K₃O₆Sr₂Tc (C2/m) by r²SCAN -> average volume per atom 16.1 Å^3/atom
AuGa₂Sc₂ (P4/mbm) by r²SCAN -> imaginary dielectric function ε_2 (interband only) at 3 eV 9.0, imaginary dielectric function ε_2 (interband only) at 5 eV 12
CsF₅U (Imma) by r2SCAN+U -> F 2p electron count per atom (filled states) 5.5, DOS-weighted average of E − E_VBM over occupied F 2p states -4.91 eV
NbRh₅Ti₂ (Pbam) by r²SCAN -> average QTAIM atomic volume of Ti 9.3 Å³, average QTAIM atomic volume of Nb 12.2 Å³, average QTAIM atomic volume of Rh 17.5 Å³
CuNiPt₆ (C2/m) by r²SCAN -> average volume per atom 14.4 Å^3/atom
Ba2V5O8(PO4)4 (Cm) by r2SCAN+U -> average electron effective mass 3.90 mₑ
AlAuGa (F4̄3m) by r²SCAN -> σ_abs/V for a small spherical nanoparticle in water at λ = 400–700 nm 18 μm²/μm³, σ_abs/V for a small spherical nanoparticle in water at λ = 700–1350 nm 3.8 μm²/μm³
Bi₂CaO₆Ru (C2) by r²SCAN -> shear elastic modulus 22.7 GPa, modulus of elasticity in tension 60.5 GPa, Poisson's ratio 0.33, ρ 7.78 g/cm3, bulk modulus 55.2 GPa, universal anisotropy index (5G_V/G_R + K_V/K_R − 6) 18
Tm5Ir4Ge10 (P4/mbm) by r²SCAN -> average volume per atom 18.6 Å^3/atom
Sn₂(OH)₂Cl₆·5H₂O (C2/c) by r2SCAN+rVV10 -> m_h* (2° from a*) 3.8 mₑ, b-axis hole effective mass 12 mₑ, hole effective mass at 2° from the c axis 37 mₑ
Nb4AuC2 (Cmcm) by r²SCAN -> Drude plasma frequency 2.80 eV, √⟨v_F²⟩ 3.28 ×10⁵ m/s, product of resistivity and mean free path 22.2 ×10⁻¹⁶ Ω m², lowest free-carrier plasma energy 1.93 eV, plasma frequency along the direction where it is highest 3.23 eV, resistivity × MFP along the best axis 16.5 ×10⁻¹⁶ Ω m²
NbPt₂Ti₅ (P4̄m2) by r²SCAN -> ρ 9.29 g/cm3
BaPd2SnAs (I4/mmm) by r²SCAN -> formation energy from the elements -0.82 eV/atom
MgRhZr₄ (P4/mmm) by r²SCAN -> Mg-site V_zz -0.39 ×10²¹ V/m², EFG asymmetry (Mg) 0.00, magnitude of e²qQ/h at the Mg site 1.88 MHz, highest zero-field quadrupole resonance frequency of the Mg nuclei 0.564 MHz, Rh-site V_zz -4.42 ×10²¹ V/m², EFG asymmetry (Rh) 0.00
CrMnRuGe (F-43m) by r²SCAN -> d ln μ/d ln V of the magnetic moment μ 1.10, bulk modulus 163 GPa
SrSiO₃ (strontium metasilicate) (Pna2₁) by r2SCAN + SOC -> spin-orbit-induced spin splitting in the valence band 6 meV, energy separation of the spin-split conduction bands 0.00 meV